Simulation summary

Compound; Symmetry; Theory; Theoretical bandgap energy [eV]
ordered Mg0.125Zn0.875S; P3m1; LDA; 2.49